DFT results

KBiS2 (space group P-3m1, trigonal), (10-10) surface plane, 10.5 Å thin film / r²SCAN / ⟨dNN⟩ 2.808 Å / film thickness (nucleus to nucleus) 8.874 Å / minimum nearest-neighbour distance 2.612 Å
NbMnAs (space group P-62m, hexagonal), (10-10) surface plane, 5.6 Å thin film / GGA-PBEsol (remark: not the ground state) / ⟨dNN⟩ 2.489 Å / film thickness (nucleus to nucleus) 4.181 Å / minimum nearest-neighbour distance 2.444 Å
W2PtPd3, thin film exposing the (110) face, approximately 9 Å thick, indexed in the ordered unit cell, with Ni on the outermost Pd sites / GGA-PBEsol / ⟨dNN⟩ 2.572 Å / vertical distance between the top and bottom atoms 6.686 Å / nearest-neighbor distance between a substituted site and the rest of the film 2.502 Å
ordered YP0.8Sb0.2 (space group R-3m, rhombohedral), (11-20) surface plane, 6.0 Å thin film / r²SCAN / ⟨dNN⟩ 2.818 Å / film thickness (nucleus to nucleus) 4.839 Å / minimum nearest-neighbour distance 2.747 Å
SnHgSe2 (space group R3m, rhombohedral), free-standing 2D crystal, thickness 1 layer / r2SCAN+D3(BJ) / ⟨dNN⟩ 2.677 Å / vertical distance between the top and bottom atoms 5.071 Å / a-axis length 4.217 Å
MgMn2Cl6 (space group C2/m, monoclinic), free-standing 2D crystal, 2 layers thick / r2SCAN+rVV10 (remark: not the ground state) / ⟨dNN⟩ 2.515 Å / vertical distance between the top and bottom atoms 8.634 Å / average layer-to-layer distance 5.844 Å
Ti5Mn4Fe (space group P4/mmm, tetragonal), (101) surface plane, 5.8 Å thin film / r²SCAN (remark: doubtful) / ⟨dNN⟩ 2.560 Å / film thickness (nucleus to nucleus) 5.802 Å / minimum nearest-neighbour distance 2.475 Å
Nb4CrSi3 (space group I4/mcm), (101) surface, 10.9 Å film / GGA-PBEsol / ⟨dNN⟩ 2.506 Å / film thickness (nucleus to nucleus) 9.690 Å / minimum nearest-neighbour distance 2.224 Å
KIrF6 (space group R-3m, rhombohedral), (11-20) surface plane, 7.6 Å thin film / HSE06 / ⟨dNN⟩ 1.997 Å / film thickness (nucleus to nucleus) 6.719 Å / minimum nearest-neighbour distance 1.854 Å
Zr6MoRh (space group I4/mmm), (100) surface, 9.3 Å film / r²SCAN / ⟨dNN⟩ 2.810 Å / film thickness (nucleus to nucleus) 6.993 Å / minimum nearest-neighbour distance 2.691 Å
Nb3CN2 (space group P-62m, hexagonal), (10-10) surface plane, 13.3 Å thin film / r²SCAN / ⟨dNN⟩ 2.182 Å / film thickness (nucleus to nucleus) 11.72 Å / minimum nearest-neighbour distance 2.058 Å
Nb3SiN (space group Cmcm, orthorhombic), (110) surface plane, 12.5 Å thin film / r²SCAN / ⟨dNN⟩ 2.211 Å / film thickness (nucleus to nucleus) 11.59 Å / minimum nearest-neighbour distance 2.040 Å